Calculated properties

1. amorphous In-Ga-Zn-O (In:Ga:Zn = 2:1:1), In atom (bonded to 5 O; 2.99 Å from the defect) at interstitial H (charge -1; as a hydroxyl; nearest metals Zn at 2.6 Å, In at 2.7 Å, In at 3.0 Å, In at 3.1 Å and In at 3.1 Å): r2SCAN (remark: such values missed their lab check, which had only other elements; a learned potential made the glass; metals trap two of the electrons, and in HSE06 such forms are almost never as stable as charge +1; includes a lasting rearrangement of the glass) C_Q (e²qQ/h) of ¹¹⁵In 141 MHz, η (EFG) 0.76